The Cl(O) defect (site 1 of 4) in HfW2RuO8 (space group Cmm2) (1 of 16 replaced) was studied in LDA, where its density of states within about 0.4 eV of the Fermi level equals 0.388 states/eV per atom.

Within GGA-PBEsol, Sr4MgZn3 (space group Pmm2) is found to have a density of states within about 0.4 eV of the Fermi level of 0.927 states/eV per atom.

Within r²SCAN, Sr2MgIr4Ge3 (space group P-4m2) is found to have a density of states within about 0.4 eV of the Fermi level of 0.356 states/eV per atom.

W6CoRh5 (space group P1) was studied in r²SCAN, where its density of states within about 0.4 eV of the Fermi level equals 0.746 states/eV per atom.

Within r²SCAN, the Al(Mo) defect (6-fold site) in Mo3B2 (space group P4/mbm) (1 of 18 replaced) is found to have a density of states within about 0.4 eV of the Fermi level of 0.458 states/eV per atom.

The Cu(Ge)⁰ defect (site 3 of 3) in Ca2AuCu3Ge4 (space group P-4m2) (30-site supercell) was studied in r²SCAN, where its density of states within about 0.4 eV of the Fermi level equals 0.379 states/eV per atom.

Cu2HfAs2 (space group P-3m1) was studied in HSE, where its density of states within about 0.4 eV of the Fermi level equals 0.110 states/eV per atom.

Within GGA-PBEsol, Sc2Ni12P7 (space group P-6) is found to have a density of states within about 0.4 eV of the Fermi level of 0.527 states/eV per atom.

Within BEEF-vdW, the V(La)⁰ defect in La2Au3Zn6 (space group P31m) (33-site supercell) is found to have a density of states within about 0.4 eV of the Fermi level of 0.574 states/eV per atom.

Within r2SCAN+rVV10, HfTaNb6 (space group Amm2) is found to have a density of states within about 0.4 eV of the Fermi level of 1.306 states/eV per atom.

Within GGA-PBEsol, Hf6O (space group C2/m) is found to have a density of states within about 0.4 eV of the Fermi level of 0.651 states/eV per atom.

Within r²SCAN, Cr3Si-type Nb3Si is found to have a density of states within about 0.4 eV of the Fermi level of 1.028 states/eV per atom.

Within HSE12, MgSc6Cu5 (space group Cmmm) is found to have a density of states within about 0.4 eV of the Fermi level of 0.509 states/eV per atom.

HfNb3O8 (space group R-3m) was studied in r²SCAN (remark: doubtful: the average over energy may be far from the value at the Fermi level itself, and can even change the other way), where its density of states within about 0.4 eV of the Fermi level equals 0.632 states/eV per atom.

WMoSn (space group I4/mmm) was studied in WC, where its density of states within about 0.4 eV of the Fermi level equals 0.410 states/eV per atom.

Within WC, MgHfTiAg (space group Cmm2) is found to have a density of states within about 0.4 eV of the Fermi level of 0.691 states/eV per atom.

Within SOGGA11, LuScMn2Fe2C4 (space group C2) is found to have a density of states within about 0.4 eV of the Fermi level of 0.630 states/eV per atom and an energy of mixing from LuScMn4C4 and LuScFe4C4 in the F222 structure of -11.38 meV/atom.

The Mg(Hf) defect in HfSe3 (space group P21/m) (1 of 8 replaced) was studied in rVV10, where its density of states within about 0.4 eV of the Fermi level equals 0.317 states/eV per atom.

Within AM05, Ca2MgAg4Al3 (space group P-4m2) is found to have a density of states within about 0.4 eV of the Fermi level of 0.503 states/eV per atom.

1T-NbSe2 (space group P-3m1) was studied in HSE06+D3(BJ), where its density of states within about 0.4 eV of the Fermi level equals 0.413 states/eV per atom.

Within GGA-PBEsol, a neutral Te vacancy (site 3 of 4) in Th7Te12 (space group P-6) (38-atom cell) is found to have a density of states within about 0.4 eV of the Fermi level of 0.551 states/eV per atom.

The V(Ge)⁰ defect in Ba4GeP (space group Fddd) (24-site supercell) was studied in GGA-PBEsol, where its density of states within about 0.4 eV of the Fermi level equals 0.802 states/eV per atom.

Within OFR2, Nb9NiPt17 (space group Imm2) is found to have a density of states within about 0.4 eV of the Fermi level of 0.577 states/eV per atom.

Within HSEsol, YbPt2 (space group Fd-3m) is found to have a density of states within about 0.4 eV of the Fermi level of 0.545 states/eV per atom.